Within r²SCAN+rVV10, the etch step CHF3(g) → CHF (on 1 N) + 2 F (each on 1 Si), with the surface's Si-N parted (CHF3 breaking its C-F bond) on clean β-Si₃N₄(0001) surface (periodic slab with a lateral area of 1.50 nm²) (remark: the surface is metastable, as it has a lower form) is found to have a Hirshfeld charge of the reacting N atom (at the transition state) of -0.42 e, a Hirshfeld charge of the reacting C atom (at the transition state) of 0.37 e, a Hirshfeld charge of the reacting F atom (at the transition state) of -0.18 e and a change in the cell's outward dipole (with the products adsorbed, from the surface before the step) of -0.14 e Å.